Calculated properties

formula; system; theory; remark; energy of the transition state relative to the gas-phase reactant [eV]
reaction HCOOH* → CHOH* + O* on Ru(0001) precovered with 1.3 DMPD per nm²; 1.59 nm² cell, dmpd: 2,4-dimethylpentadienyl; rev-vdW-DF2; "this method missed its lab check on clean surfaces' barriers; any barrier to entering the layer is left out"; -0.16
reaction Ir(CH2CHCHCH2)(Cp)* → Ir(Cp)* + CH2CHCHCH2* on Ir(111) precovered with 5.6 NH per nm²; 1.61 nm² cell; rev-vdW-DF2; "this method missed its lab check on clean surfaces' barriers; the layer has a lower arrangement that the search missed; counts from the reactant's rearranged layer; the top may be too high, as its layer is in a higher form than the reactant's; the search may have missed a lower arrangement of the layer; DFT didn't follow the whole path"; 1.40
reaction Mo(CH2CHCH2)Cp(CO)2* → Mo(CH2CHCH2)Cp(CO)* + CO* on Mo(321) precovered with 6.6 CO per nm²; 1.67 nm² cell; rev-vdW-DF2; "this method missed its lab check on clean surfaces' barriers; the saddle has no imaginary mode on a rigid slab; any barrier to entering the layer is left out; the saddle is mainly another motion than the bond's breaking"; -3.49
O–O bond breaking (O2* → 2 O*) on Rh(211) at an acac precoverage of 1.7 per nm²; 1.78 nm² cell, acac: acetylacetonate; rev-vdW-DF2; "this method missed its lab check on clean surfaces' barriers; any barrier to entering the layer is left out"; -2.08